Computed values

Sn3Pd4 in #139
functional: r2SCAN
reflectance (λ = 450 nm): 49 %
reflectance (λ = 550 nm): 65 %
reflectance (λ = 633 nm): 70 %
reflectance (λ = 650 nm): 70 %

W4ScY in #216
functional: r2SCAN
reflectance (λ = 450 nm): 60 %
reflectance (λ = 550 nm): 63 %
reflectance (λ = 633 nm): 57 %
reflectance (λ = 650 nm): 56 %

BaCaLa2Te4 in P2/m
functional: r²SCAN+rVV10
reflectance (λ = 450 nm): 21 %
reflectance (λ = 550 nm): 13 %
reflectance (λ = 633 nm): 11 %
reflectance (λ = 650 nm): 11 %

ZnRu5Ta2B2 in #127
functional: r2SCAN
reflectance (λ = 450 nm): 53 %
reflectance (λ = 550 nm): 52 %
reflectance (λ = 633 nm): 52 %
reflectance (λ = 650 nm): 52 %

Al2Cu4TiSc in #123
functional: r2SCAN
reflectance (λ = 450 nm): 38 %
reflectance (λ = 550 nm): 39 %
reflectance (λ = 633 nm): 47 %
reflectance (λ = 650 nm): 49 %

Ta4Ru in I4/m
functional: r2SCAN
reflectance (λ = 450 nm): 55 %
reflectance (λ = 550 nm): 56 %
reflectance (λ = 633 nm): 59 %
reflectance (λ = 650 nm): 60 %

WPd6Pt in Amm2
functional: r2SCAN
reflectance (λ = 450 nm): 61 %
reflectance (λ = 550 nm): 62 %
reflectance (λ = 633 nm): 62 %
reflectance (λ = 650 nm): 63 %

HfPd6Au in P4/mmm
functional: r2SCAN
reflectance (λ = 450 nm): 60 %
reflectance (λ = 550 nm): 55 %
reflectance (λ = 633 nm): 51 %
reflectance (λ = 650 nm): 50 %

Zn2Pt9Sb in #123
functional: r2SCAN
reflectance (λ = 450 nm): 59 %
reflectance (λ = 550 nm): 67 %
reflectance (λ = 633 nm): 65 %
reflectance (λ = 650 nm): 64 %

AlY2Ca in #123
functional: r2SCAN
reflectance (λ = 450 nm): 49 %
reflectance (λ = 550 nm): 54 %
reflectance (λ = 633 nm): 58 %
reflectance (λ = 650 nm): 59 %

NiPdGa2 in P21
functional: r2SCAN
reflectance (λ = 450 nm): 53 %
reflectance (λ = 550 nm): 57 %
reflectance (λ = 633 nm): 59 %
reflectance (λ = 650 nm): 59 %

RhLaSb in #109
functional: r²SCAN+rVV10
reflectance (λ = 450 nm): 39 %
reflectance (λ = 550 nm): 46 %
reflectance (λ = 633 nm): 56 %
reflectance (λ = 650 nm): 57 %

PdCa4Sr in #71
functional: r2SCAN
reflectance (λ = 450 nm): 54 %
reflectance (λ = 550 nm): 67 %
reflectance (λ = 633 nm): 73 %
reflectance (λ = 650 nm): 75 %

Zn5AgCa2 in #63
functional: r2SCAN
reflectance (λ = 450 nm): 73 %
reflectance (λ = 550 nm): 75 %
reflectance (λ = 633 nm): 77 %
reflectance (λ = 650 nm): 77 %

Nb2RuB2 in Immm
functional: r2SCAN
reflectance (λ = 450 nm): 54 %
reflectance (λ = 550 nm): 53 %
reflectance (λ = 633 nm): 55 %
reflectance (λ = 650 nm): 56 %

PtPdSb in #62
functional: r2SCAN
reflectance (λ = 450 nm): 45 %
reflectance (λ = 550 nm): 49 %
reflectance (λ = 633 nm): 52 %
reflectance (λ = 650 nm): 53 %

Al2Cu6Ca3 in #229
functional: r2SCAN
reflectance (λ = 450 nm): 47 %
reflectance (λ = 550 nm): 60 %
reflectance (λ = 633 nm): 70 %
reflectance (λ = 650 nm): 70 %

In2CaGe2 in #164
functional: r2SCAN
reflectance (λ = 450 nm): 62 %
reflectance (λ = 550 nm): 54 %
reflectance (λ = 633 nm): 52 %
reflectance (λ = 650 nm): 52 %

Pt12In3Al in P4/mmm
functional: r2SCAN
reflectance (λ = 450 nm): 61 %
reflectance (λ = 550 nm): 69 %
reflectance (λ = 633 nm): 62 %
reflectance (λ = 650 nm): 62 %

Sn3Zr5 in #193
functional: r2SCAN
reflectance (λ = 450 nm): 45 %
reflectance (λ = 550 nm): 52 %
reflectance (λ = 633 nm): 53 %
reflectance (λ = 650 nm): 53 %

CuIrGe4 in #140
functional: r2SCAN
reflectance (λ = 450 nm): 57 %
reflectance (λ = 550 nm): 56 %
reflectance (λ = 633 nm): 58 %
reflectance (λ = 650 nm): 58 %

SrLaAuGe in F-43m
functional: r2SCAN
reflectance (λ = 450 nm): 63 %
reflectance (λ = 550 nm): 61 %
reflectance (λ = 633 nm): 52 %
reflectance (λ = 650 nm): 50 %

RhPtSb2 in P-3m1
functional: r2SCAN
reflectance (λ = 450 nm): 45 %
reflectance (λ = 550 nm): 58 %
reflectance (λ = 633 nm): 63 %
reflectance (λ = 650 nm): 63 %

In4AuPd3Ba2 in #115
functional: r2SCAN
reflectance (λ = 450 nm): 47 %
reflectance (λ = 550 nm): 71 %
reflectance (λ = 633 nm): 71 %
reflectance (λ = 650 nm): 71 %

PdRh4Zr5 in #123
functional: r2SCAN
reflectance (λ = 450 nm): 32 %
reflectance (λ = 550 nm): 41 %
reflectance (λ = 633 nm): 56 %
reflectance (λ = 650 nm): 59 %

Zn4Mg8Ca in #139
functional: r2SCAN
reflectance (λ = 450 nm): 80 %
reflectance (λ = 550 nm): 80 %
reflectance (λ = 633 nm): 80 %
reflectance (λ = 650 nm): 79 %

AlCuLa6 in #139
functional: r2SCAN
reflectance (λ = 450 nm): 62 %
reflectance (λ = 550 nm): 62 %
reflectance (λ = 633 nm): 64 %
reflectance (λ = 650 nm): 64 %

LaRb2F6 in #189
functional: r2SCAN
reflectance (λ = 450 nm): 3 %
reflectance (λ = 550 nm): 2 %
reflectance (λ = 633 nm): 2 %
reflectance (λ = 650 nm): 2 %

GaZnBa in #187
functional: r2SCAN
reflectance (λ = 450 nm): 40 %
reflectance (λ = 550 nm): 50 %
reflectance (λ = 633 nm): 58 %
reflectance (λ = 650 nm): 59 %

MnGe in P63/mmc
functional: r2SCAN
reflectance (λ = 450 nm): 50 %
reflectance (λ = 550 nm): 50 %
reflectance (λ = 633 nm): 49 %
reflectance (λ = 650 nm): 50 %

PtZr2Ge in #11
functional: r2SCAN
reflectance (λ = 450 nm): 44 %
reflectance (λ = 550 nm): 45 %
reflectance (λ = 633 nm): 46 %
reflectance (λ = 650 nm): 47 %

AgCuCa in #187
functional: r2SCAN
reflectance (λ = 450 nm): 54 %
reflectance (λ = 550 nm): 69 %
reflectance (λ = 633 nm): 66 %
reflectance (λ = 650 nm): 65 %